Computed values

diffusion of the Sc vacancy along the coincidence interface of Al3Sc(111) with Ru(0001), 3:13 surface unit cells, twist angle 16.1°, in-plane strain in Ru of 2.7% and 2.7% | r2SCAN (remark: this method missed its lab check; an idealized interface) | ΔE_seg (reference: same defect in bulk Al3Sc, negative = segregation favored) -0.80 eV
the reaction N2H4* + Cl* → NH2NH* + HCl* on Rh(111) precovered with 4.0 Cl per nm², 1.01 nm² cell | RPBE//rev-vdW-DF2 | ΔE‡ from the separately adsorbed reactants 1.17 eV | coverage-induced shift of the transition-state energy from its clean-surface value, both relative to the gas phase 0.35 eV